AM05 run on MnPd2Pt9 [P4/mmm, No. 123], on the lattice of MnCo2Pt9 finished: density of states N(E) averaged over approximately EF ± 0.4 eV = 1.258 states/eV per atom, spin polarisation near the Fermi level = 12.02 %, largest local spin magnetic moment μ_spin = 3.612 μB
HSE06 run on Ba2SrI6 [P-62m, No. 189], +0.8% uniaxial strain along [11-20] finished: lattice parameter a = 9.159 Å, length of lattice vector c = 5.032 Å, theoretical density = 5.075 g/cm3, mean nearest-neighbor separation = 3.533 Å, distance from barium to the closest atom in its first coordination shell = 3.495 Å, longest Ba bond length in the first coordination shell = 3.781 Å
r2SCAN run on ordered Cd0.75Hg0.25S [Amm2, No. 38] finished: electron effective mass = 0.13 mₑ
PBEsol+DMFT run on Au4MnTe4 [I-42m] finished: calculated energy band gap = 0.00 eV
r2SCAN+D3(BJ) run on AsS2 [C2/m, No. 12], +2% uniaxial strain along [010], other dimensions held finished: electron effective mass = 0.60 mₑ
r2SCAN run on Y2Cu2Se [P-6m2] finished: density of states N(E) averaged over approximately EF ± 0.2 eV = 0.549 states/eV per atom
PBEsol+DMFT run on CoNi4 [R-3m, No. 166], +2.4% uniaxial strain along [0001] finished: largest persistent d-electron local moment in the paramagnet = 0.943 μB, largest instantaneous d-shell magnetic moment = 1.654 μB, QP mass enhancement = 2.278
HSE06 run on Sc2Rh4Ag2B [I4/mmm, No. 139] (remark: doubtful: it includes the strain energy of another functional's geometry) finished: formation energy per atom = -0.72 eV atom⁻¹